Computed values

PW91 predicts that the (11-20) surface of Sr2CaF6 in P-3m1 (7.9 Å film) (remark: doubtful: it includes the strain energy of another functional's geometry) has a surface energy per unit area of 0.48 J/m2.
DFT-PBE gives the (010) surface plane of orthorhombic HfMoSi in Pnma, No. 62 (5.2 Å film) (remark: doubtful: it includes the strain energy of another functional's geometry) a surface energy per unit area of 2.72 J/m2.
DFT-PBE predicts that the (11$\bar{2}$0) surface plane of rhombohedral WMo$_6$ in R$\bar{3}$, No. 148 (17.6 Å film) (remark: doubtful: it includes the strain energy of another functional's geometry) has a surface energy per unit area of 3.13 J/m2.
PET-MAD-S 1.6 (machine-learned potential) gives the (10$\bar{1}$1) surface plane of hexagonal GeSb$_2$Te$_4$ in R$\bar{3}$m, No. 166 (7.5 Å film) a surface energy per unit area of 0.21 J/m2.
DFT-PBEsol predicts that the (110) surface plane of zinc-blende GaSb in F$\bar{4}$3m, No. 216 (17.1 Å film) (remark: doubtful: it includes the strain energy of another functional's geometry) has a surface energy per unit area of 0.57 J/m2.
DFT-PBEsol gives the (11-20) surface of gray As in R-3m (13.3 Å film) (remark: doubtful: it includes the strain energy of another functional's geometry) a surface energy per unit area of 0.79 J/m2.
revTPSS predicts that the (110) surface plane of chalcopyrite LiInSe$_2$ (6.3 Å film) (remark: doubtful: it includes the strain energy of another functional's geometry) has a surface energy per unit area of 0.40 J/m2.
DFT-PBE predicts that the (11$\bar{2}$0) surface plane of trigonal W$_2$Ag in P$\bar{3}$m1, No. 164 (11.6 Å film) has a surface energy per unit area of 2.16 J/m2.
PET-OMAD-S (machine-learned potential) gives the (110) surface plane of cubic ZrPtSi in F$\bar{4}$3m, No. 216 (8.7 Å film) a surface energy per unit area of 2.08 J/m2.
SevenNet-l3i5 (machine-learned potential) predicts that the (010) surface plane of monoclinic ordered Ta$_{0.5}$Nb$_{0.5}$P in Cm, No. 8 (5.0 Å film) has a surface energy per unit area of 2.41 J/m2.
DFT-r2SCAN gives the (11$\bar{2}$0) surface plane of lithium niobite (LiNbO$_2$) (7.2 Å film) (remark: doubtful: it includes the strain energy of another functional's geometry) a surface energy per unit area of 2.42 J/m2.
DFT-PBEsol predicts that the (11$\bar{2}$0) surface plane of rhombohedral ordered Cd$_{0.5}$Zn$_{0.5}$S in R3m, No. 160 (4.0 Å film) (remark: doubtful: it includes the strain energy of another functional's geometry) has a surface energy per unit area of 0.34 J/m2.
DFT-PBEsol predicts that the (100) surface plane of tetragonal ordered Hf$_{0.5}$Zr$_{0.5}$O$_2$ in I$\bar{4}$m2, No. 119 (8.0 Å film) has a surface energy per unit area of 1.00 J/m2.
DFT-PBEsol predicts that the (010) surface plane of orthorhombic NbW$_2$Mo$_3$ in Amm2, No. 38 (6.8 Å film) (remark: doubtful: it includes the strain energy of another functional's geometry) has a surface energy per unit area of 3.42 J/m2.
DFT-PBEsol predicts that the (110) surface of CrCo2Al in Fm-3m (8.0 Å film) (remark: doubtful) has a surface energy per unit area of 2.55 J/m2.
PBE+D3 gives the (110) surface plane of 3C-AlN (9.3 Å film) (remark: doubtful: it includes the strain energy of another functional's geometry) a surface energy per unit area of 2.61 J/m2.